First-principles data

* CaNi4AsP2 in No. 123, neutral antisite As on the P sublattice (AsP), 32-atom simulation cell, with respect to the elemental phases: r2SCAN+SOC (remark: doubtful: it includes the strain energy of another functional's geometry) defect formation energy 0.57 eV
* ordered Mg0.5Cd0.5Se0.5Te0.5 in No. 9, neutral Xe interstitial (Xe_{i}), 32-atom simulation cell, with respect to the elemental phases: GGA-PBEsol defect formation energy 2.80 eV
* InGa5P6 in No. 6, neutral Li interstitial (Li_{i}), 24-atom simulation cell, with respect to the elemental phases: BEEF-vdW (remark: doubtful: it includes the strain energy of another functional's geometry) defect formation energy 0.82 eV
* CaCu2Zn2 in No. 139, neutral Cu self-interstitial (Cu_{i}), 25-atom simulation cell, with respect to the elemental phases: r2SCAN meta-GGA defect formation energy 1.09 eV
* Sc8P3S4 in No. 12, neutral P monovacancy (VP) (site 2 of 2), 30-atom simulation cell, with respect to the elemental phases: HSE06 hybrid DFT (remark: doubtful: it includes the strain energy of another functional's geometry) defect formation energy 3.76 eV
* Ta2Mo in No. 164, neutral C interstitial (C_{i}), 36-atom supercell, Ta-rich conditions: r2SCAN meta-GGA defect formation energy -0.62 eV
* CsK2CdF5 in No. 71, neutral antisite K on the Cs sublattice (KCs), 36-atom simulation cell, with respect to the elemental phases: HSE06 hybrid DFT (remark: doubtful: it includes the strain energy of another functional's geometry) defect formation energy 0.16 eV
* VW2B2 in No. 127, neutral H interstitial (H_{i}), 30-atom simulation cell, with respect to the elemental phases: HSE06 hybrid DFT (remark: doubtful: it includes the strain energy of another functional's geometry) defect formation energy 0.97 eV
* PdIn2 in I4/mcm, neutral Pd vacancy, 24-atom cell, Pd-rich: rSCAN (remark: doubtful: it includes the strain energy of another functional's geometry) defect formation energy 1.59 eV
* Ru3CoNi2Al6 in No. 38, neutral Ru monovacancy (VRu) (next to 8 Al, 1 Ni and 5 Ru), 24-atom simulation cell, with respect to the elemental phases: HSE06 hybrid DFT (remark: doubtful: it includes the strain energy of another functional's geometry) defect formation energy 1.83 eV
* NbWS4 in No. 1, neutral antisite W on the Nb sublattice (WNb), 36-atom simulation cell, with respect to the elemental phases: rVV10 defect formation energy 0.77 eV
* Ti8PdSi2Sb4 in No. 5, neutral Si monovacancy (VSi), 30-atom simulation cell, with respect to the elemental phases: HSE06 hybrid DFT (remark: doubtful: it includes the strain energy of another functional's geometry) defect formation energy 4.38 eV
* potassium hexafluoroiridate(IV) in No. 164, neutral He interstitial (He_{i}), 27-atom simulation cell, with respect to the elemental phases: r2SCAN meta-GGA (remark: doubtful) defect formation energy 0.84 eV
* LiMgPtSb in No. 216, neutral antisite Pt on the Sb sublattice (PtSb), 32-atom simulation cell, with respect to the elemental phases: GGA-PBEsol defect formation energy -0.20 eV
* ordered Cd0.25Zn0.75S0.5Te0.5 in No. 6, neutral antisite Zn on the S sublattice (ZnS) (next to 1 Cd and 3 Zn), 32-atom simulation cell, with respect to the elemental phases: PET-OMat-S (machine-learned potential) defect formation energy 3.31 eV
* Nb10Si6C in No. 162, neutral C self-interstitial (C_{i}), 34-atom simulation cell, with respect to the elemental phases: GGA-PBEsol defect formation energy -0.52 eV